Computed values

| compound | system | functional | remark | log10 of the uptake rate on W(110) over that on SiO2 (150 °C) | log10 of the uptake rate on W(110) over that on SiO2 (250 °C) | log10 of the uptake rate on W(110) over that on SiO2 (350 °C) |
|---|---|---|---|---|---|---|
| pair of bare W(110) and, as its reference, amorphous SiO₂ with 4.1 OH/nm² | initial uptake of HfI4 after the inhibitor 3-hexyne (100 Pa; a layer with a one-molecule gap in each cell wherever it stays), p_precursor = 10 Pa | transition-state theory on r2SCAN+rVV10 (no better than guessing on published processes) | this method missed its lab check on sticking probabilities; first steps on ideal surfaces, not a film's selectivity; one patch of a glass that a learned potential made; the reference surface relaxed to a lower form; the slab has a lower form; this approach missed its lab check on selectivity; uptake on W(110) may be too high | 0.0 | 0.0 | 0.0 |